crystal & symmetry & system & method & remark & top optical phonon [cm-1] & expt. \\
\hline
rock-salt NbC & Fm-3m & - & DFT-PBEsol & without LO-TO splitting & 542 & zone-centre TO phonon 17 THz (zone-centre optical mode, TO and LO not distinguished) \\
WSTe & R3m & +1% biaxial strain in the (0001) plane, other dimensions held & PBE+D3(BJ) & without LO-TO splitting & 388 & - \\
ReMoS$_{2}$Se$_{2}$ & #156 & - & DFT (LDA) & without LO-TO splitting & 442 & - \\
NbReSi$_{4}$ & #12 & - & PET-OMAD-S (machine-learned potential) & without LO-TO splitting & 402 & - \\